Simulation summary

At the DD-PBE0 on HSE06 geometries level, Ag on Ga's site in InGaZnO4 [P2/m] (Ga and Zn ordered in rows, charge -1, spin 1/2, about Cs symmetry, nucleus: In with 6 O at 2.16 to 2.23 Å, 3.68 Å from the atom with the most spin) shows an e²Qq/h of ¹¹⁵In of 190 MHz and a site spin magnetisation (Voronoi-cell integration) of 0.000 electrons.
According to DD-PBE0 on HSE06 geometries, a F_O-F_i pair in bixbyite In2O3 (charge +1, spin 1/2, about C1 symmetry, nucleus: In with 5 O at 2.10 to 2.23 Å and 1 F at 2.16 Å, 2.23 Å from the atom with the most spin) has an e²Qq/h of ¹¹⁵In of 243 MHz and a site spin magnetisation (Voronoi-cell integration) of 0.001 electrons.